Within HSE06, a (010)-oriented Sc₂Ge₂Te₅ surface [Cm] (5.8 Å thick) is found to have an electron affinity χ of 3.42 eV.
a (112̄0)-oriented HgZn₂Se₂Te surface [P3m1] (4.2 Å thick) was studied in BLYP+D3, where its electron affinity χ equals 3.20 eV.
a (100)-oriented Mg₄MnSTe₄ surface [I4̄] (4.9 Å thick) was studied in r2SCAN, where its electron affinity χ equals 3.98 eV.
Within PBEsol, the (010) surface of Bi3InSe6 [P21/m] (6.2 Å film) is found to have an electron affinity χ of 4.40 eV.
a (010)-oriented α-lead(IV) oxide surface [Pbcn] (5.9 Å thick) was studied in GAM, where its electron affinity χ equals 6.74 eV.
Within HSE06, a (001)-oriented BaCdS₂ surface [Pnma] (20.7 Å thick) is found to have an electron affinity χ of 3.97 eV.
Within HSE06, a (001)-oriented BaAgI₃ surface [C2/m] (20.3 Å thick) is found to have an electron affinity χ of 2.22 eV.
Within LAK, a (001)-oriented Na₂TiO₃ surface [C2/c] (10.0 Å thick) is found to have an electron affinity χ of 1.62 eV.
Within HSE06, a (110)-oriented lutetium pyrogermanate surface [C2/m] (10.7 Å thick) is found to have an electron affinity χ of 2.62 eV.
Within PBEsol, the (110) surface of SnSi3C2Ge2 [Fmm2] (9.8 Å film) is found to have an electron affinity χ of 4.46 eV.
Within WC, a (11-20) film of SrIn2SnO6 (about 11 Å thick (on the ordered crystal's own axes), with S for the outermost O) is found to have an electron affinity χ of 4.72 eV.
Within r2SCAN+SOC, the (010) surface of Ag3BrI2 [Imm2] (20.2 Å film) is found to have an electron affinity χ of 4.17 eV.